DFT results

| Formula | Space group | Theory | Electronic DOS in a window of about ±0.4 eV centered on the Fermi energy [states/eV per atom] |
|---|---|---|---|
| TiMoSi₄ (titanium molybdenum silicide) | #22 | rev-vdW-DF2 | 0.365 |